Computed values

1. P21/c TaON (11-1) with a F-43m ScPtSb (100) overlayer: r²SCAN+rVV10 work of separation 1.32 J/m², shortest distance across 2.08 Å, interface dipole -0.275 eV
2. C2/c GdNbO4 (010) with a Pmc21 AlGaN2 (100) [wurtzite (11-20)] overlayer: r²SCAN+rVV10 work of separation 2.62 J/m², shortest distance across 1.79 Å, interface dipole -0.331 eV
3. I4/mcm Hf2Ge (112) with an I41/amd YSi2 (103) overlayer: r²SCAN+rVV10 work of separation 2.81 J/m², shortest distance across 2.50 Å, contact potential 1.13 eV
4. I-4 BPO4 (100) with a F-43m NdPdBi (100) overlayer: r²SCAN+rVV10 work of separation 0.738 J/m², shortest distance across 2.15 Å, interface dipole -2.00 eV
5. P212121 KAs (010) with a Fm-3m Au (111) overlayer, lattice match 2: r²SCAN+rVV10 (remark: this method failed a lab check: work of separation) work of separation 0.676 J/m²
6. P63/mmc MoSe2 (0001) with an Ibam SiS2 (010) overlayer: r²SCAN+rVV10 work of separation 0.206 J/m², shortest distance across 3.66 Å, interface dipole -0.0973 eV
7. Fm-3m Ba2MgWO6 (100) with a F-43m InP (110) overlayer, lattice match 3: r²SCAN+rVV10 work of separation 0.693 J/m², shortest distance across 2.24 Å, interface dipole 0.364 eV
8. C2/c Nb2O5 (100) with a F-43m SiC (110) overlayer: r²SCAN+rVV10 work of separation 2.29 J/m², shortest distance across 1.43 Å, interface dipole -0.163 eV
9. P21/c As2Se3(010) on Pm-3m Sr3BiN(110): r²SCAN+rVV10 work of separation 0.946 J/m², shortest distance across 1.75 Å, interface dipole 2.25 eV
10. F-43m ZnSe (110) with an I4/mmm RbAgO (100) overlayer: r²SCAN+rVV10 work of separation 0.495 J/m², shortest distance across 1.90 Å, interface dipole -2.56 eV
11. I41/amd TiO2 (101) with a Pm-3m RuAl (110) overlayer: r²SCAN+rVV10 (remark: this method failed a lab check: work of separation) work of separation 1.39 J/m²
12. Fm-3m CaF2 (111) with a R-3m NaYS2 (0001) overlayer: r²SCAN+rVV10 work of separation 0.454 J/m², shortest distance across 2.39 Å, interface dipole -1.14 eV
13. P63/mmc MoS2 (0001) with a Fm-3m Pb (111) overlayer: r²SCAN+rVV10 (remark: this method failed a lab check: work of separation) work of separation 0.436 J/m²
14. P42/mnm GeO2 (100) with a P63/mmc WSe2 (0001) overlayer: r²SCAN+rVV10 work of separation 0.323 J/m², shortest distance across 3.19 Å, interface dipole -0.555 eV
15. Fm-3m AgBr(100) on P-3m1 BaMg2Bi2(0001): r²SCAN+rVV10 work of separation 0.876 J/m², shortest distance across 2.60 Å, interface dipole 1.14 eV
16. P63mc CdSe(10-10) on I4/mmm Ba2ZnN2(001), fit 2: r²SCAN+rVV10 work of separation 0.982 J/m², shortest distance across 2.14 Å, interface dipole 2.62 eV
17. Fm-3m Yb (100) with a C2/m TaSb2 (20-1) overlayer: r²SCAN+rVV10 work of separation 2.18 J/m², shortest distance across 3.06 Å
18. P-3m1 ZrS2 (0001) with a F-43m GaSb (100) overlayer: r²SCAN+rVV10 work of separation 0.318 J/m², shortest distance across 2.46 Å, interface dipole -0.820 eV
19. Fm-3m Li3Sb (100) with a Fm-3m Ag (100) overlayer: r²SCAN+rVV10 (remark: this method failed a lab check: work of separation) work of separation 1.33 J/m²
20. P63mc CdSe (11-20) with a P42/nmc ZrO2 (001) overlayer: r²SCAN+rVV10 work of separation 0.562 J/m², shortest distance across 2.29 Å, interface dipole 0.0148 eV
21. P63/mmc Ti(0001) on P21/c La2SiO5(100): r²SCAN+rVV10 (remark: this method failed a lab check: work of separation) work of separation 1.81 J/m²
22. P63/mmc Mo2GaC(0001) on R-3m Th3N4(0001): r²SCAN+rVV10 (remark: this method failed a lab check: work of separation) work of separation 2.97 J/m²
23. Fm-3m BaS(100) on Pbam Pb3O4(100): r²SCAN+rVV10 work of separation 0.587 J/m², shortest distance across 2.61 Å, interface dipole -0.178 eV
24. R-3 MgPSe3 (0001) with a Pm-3m NbIr3 (111) overlayer: r²SCAN+rVV10 (remark: this method failed a lab check: work of separation) work of separation 1.74 J/m²
25. Pbam Ru5Si3(110) on P-6m2 TaN(10-11): r²SCAN+rVV10 work of separation 5.07 J/m², shortest distance across 2.13 Å, contact potential 0.436 eV
26. Pm-3m YB6 (111) with a Pm-3m LaB6 (111) overlayer: r²SCAN+rVV10 work of separation 3.54 J/m², shortest distance across 1.75 Å, contact potential -0.287 eV
27. Fm-3m RbH (100) with a Fm-3m Ag (100) overlayer: r²SCAN+rVV10 (remark: this method failed a lab check: work of separation) work of separation 0.531 J/m²
28. Pm-3m ScAl3(100) on P21/c ZrO2(111): r²SCAN+rVV10 (remark: this method failed a lab check: work of separation) work of separation 1.42 J/m²
29. P4/nmm BiOF (001) with a P-4m2 AlGaAs2 (001) [zincblende (100)] overlayer: r²SCAN+rVV10 work of separation 0.443 J/m², shortest distance across 2.05 Å, interface dipole 1.18 eV
30. I-42d CuGaSe2 (110) with a Cmcm Ca3VN3 (001) overlayer: r²SCAN+rVV10 work of separation 1.35 J/m², shortest distance across 2.53 Å, interface dipole -1.91 eV
31. P42/mnm SnO2 (100) with a Fm-3m Li2S (110) overlayer: r²SCAN+rVV10 work of separation 0.796 J/m², shortest distance across 1.95 Å, interface dipole -1.01 eV
32. P-4m2 InGaSb2 (001) [zincblende (100)] with a Fmmm Rb2P3 (011) overlayer: r²SCAN+rVV10 work of separation 0.637 J/m², shortest distance across 2.61 Å, interface dipole -2.12 eV